Simulation summary

According to r²SCAN with HSE06 band edges, an Y_La center in La3YO6 (R-3, #148) has an E(0/+) - E_VBM of 0.65 eV, an E_CBM - E(0/+) of 4.73 eV, an E(−/0) - E_VBM of 5.13 eV and an E_CBM - E(−/0) of 0.26 eV.
At the HSE06 level, I vacancy in TaI2Cl2 (Immm) (site 4j at 0.5 0 0.19) shows an E(+/2+) - E_VBM of 0.09 eV, an E_CBM - E(+/2+) of 1.91 eV, an E(0/+) - E_VBM of 1.70 eV and an E_CBM - E(0/+) of 0.30 eV.